DFT results

With CCSD(T)//PBE0-D3(BJ), we obtain for the gas-phase reaction PH2(NiPr2) → PH + HNiPr2 (remark: not checked against measurements; the products need a change of spin) a single-step enthalpy barrier at 298 K of 210.3 kJ mol⁻¹.

Calculations on an O atom (bonded to 1 In and 2 Ga; 3.22 Å from the defect) at interstitial H (charge +1; as a hydroxyl; nearest metals Ga at 2.4 Å, Ga at 2.5 Å, Ga at 2.6 Å, Ga at 2.6 Å and In at 2.7 Å) in non-crystalline In–Ga–Zn oxide with [In]:[Ga]:[Zn] = 1:4:1 with LAK on r2SCAN geometries (remark: such values missed their lab check; a learned potential made the glass) yield a ¹⁷O quadrupole coupling constant (C_Q) of 5.05 MHz.